Simulation summary

revPBE0 predicts that Bi2AlGaO6 [#8] (remark: doubtful: the cell and its end members may not have kept one structure) has an energy of mixing from BiGaO3 and BiAlO3 in the Cm structure of 3.400 meV/atom.